{"compound": "ScFeIrRh intermetallic", "space_group": "F4̄3m", "system": "(110) face, 4.4-Å-thick slab", "method": "PET-OMat-S (machine-learned potential)", "surface energy [J/m²]": 1.44}
{"compound": "Pt₃Cu₂ intermetallic", "space_group": "R3̄m", "system": "(0001) face, 10.8-Å-thick slab", "method": "N12", "remark": "doubtful: it includes the strain energy of another functional's geometry", "surface energy [J/m²]": 1.08}
{"compound": "Bi₂SbTe(112̄0) slab", "space_group": "R3̄m", "system": "13.8-Å-thick slab", "method": "PBEsol", "surface energy [J/m²]": 0.33}
{"compound": "Sc₄FeCo₃ intermetallic", "space_group": "I4/mmm", "system": "(100) face, 8.7-Å-thick slab", "method": "r²SCAN", "surface energy [J/m²]": 1.55}
{"compound": "tetragonal chromium monoboride(100) slab", "system": "7.2-Å-thick slab", "method": "SevenNet-l3i5 (machine-learned potential)", "surface energy [J/m²]": 3.80}
{"compound": "HfGeO4", "space_group": "P-421m", "system": "(100) surface, 4.6 Å film", "method": "MACE-MPA-0 (machine-learned potential)", "surface energy [J/m²]": 0.76}
{"compound": "Ga₂In₃As₄Sb(112̄0) slab", "space_group": "R3m", "system": "6.4-Å-thick slab", "method": "MS0", "remark": "doubtful: it includes the strain energy of another functional's geometry", "surface energy [J/m²]": 0.52}
{"compound": "V3Cu", "space_group": "Cmmm", "system": "(010) surface, 7.8 Å film", "method": "PET-MAD-S 1.6 (machine-learned potential)", "surface energy [J/m²]": 2.46}
{"compound": "La₂Ni₂Ga intermetallic", "space_group": "P4/mbm", "system": "(100) face, 10.8-Å-thick slab", "method": "LDA", "remark": "doubtful: it includes the strain energy of another functional's geometry", "surface energy [J/m²]": 1.38}
{"compound": "strontium bismuth arsenide SrBiAs", "space_group": "Cmcm", "system": "(001) face, 8.7-Å-thick slab", "method": "r²SCAN", "remark": "doubtful: the cells may differ in a second way, such as a distortion that only some of them made, so their differences needn't come from the stated change", "surface energy [J/m²]": 0.31}
{"compound": "La₅Ga₂ intermetallic", "space_group": "C2/c", "system": "(100) face, 8.0-Å-thick slab", "method": "PBEsol", "surface energy [J/m²]": 0.92}
{"compound": "scandium selenide Sc₃Se", "space_group": "Cmcm", "system": "(001) face, 8.5-Å-thick slab", "method": "vdW-DF3-opt2", "remark": "doubtful: it includes the strain energy of another functional's geometry", "surface energy [J/m²]": 1.57}
{"compound": "Ti2MoPd", "space_group": "Fm-3m", "system": "(110) surface, 4.4 Å film", "method": "r²SCAN+SOC", "surface energy [J/m²]": 2.19}
{"compound": "RbMgBi intermetallic", "space_group": "P4/nmm", "system": "(100) face, 7.4-Å-thick slab", "method": "HSE06", "surface energy [J/m²]": 0.38}
{"compound": "Eu2PBr", "space_group": "R-3m", "system": "(11-20) surface, 4.2 Å film", "method": "PET-OMat-S (machine-learned potential)", "surface energy [J/m²]": 0.57}
{"compound": "TaCo₃ intermetallic", "space_group": "P6₃/mmc", "system": "(0001) face, 8.2-Å-thick slab", "method": "PBEsol", "surface energy [J/m²]": 2.91}